Simulation summary

β-Si3N4(0001) with 6.0 NH2 and 6.0 NH per nm², N atom (in a molecule with no bond to the surface; bonded to 2 C and Si; accepting an H bond from N; one of 2 alike) of intact adsorbed SiH2(NEt2)2, coverage 0.67 per nm² by r2SCAN on r2SCAN+rVV10 geometries -> ground-state partial charge on N from Bader analysis -1.56 e, q_Bader(N) with the core hole (hole charge included) -1.34 e, number of electrons gained by the adsorbate on core-hole formation from Bader analysis, which overestimates the charge transfer 0.06, spread of the N 1s initial-state shifts across like atoms (highest minus lowest) 0.06 eV
amorphous mixed oxide of indium, gallium and zinc in the atomic proportions 2:3:1, O atom (bonded to 1 In, 1 Ga and 1 Zn; 2.79 Å from the defect) at an O vacancy holding one H (charge +1; as H on metal; the missing O was bonded to 3 In; nearest metals In at 2.0 Å, In at 2.1 Å, In at 2.4 Å, Ga at 3.1 Å and Zn at 3.3 Å) by LAK on r2SCAN geometries (remark: such values missed their lab check; a learned potential made the glass) -> NQCC C_Q for ¹⁷O 4.82 MHz